DFT results

Q: What does DFT-r2SCAN give for Zr$_2$RuVN$_4$ [#156] (on the lattice of Zr2NbVN4)?
A: The theoretical band gap is 0.00 eV.

Q: What does DFT-r2SCAN give for BaCaAg$_2$Zn$_2$ [#164]?
A: The theoretical band gap is 0.00 eV.

Task: estimate the DFT-PBEsol result for Mo$_3$S$_3$SeTe$_2$ [#8].
Answer: theoretical band gap 0.65 eV

Q: What does PBEsol+U give for KRb₄CuO₂Se [P4/mmm]?
A: The theoretical band gap is 1.12 eV.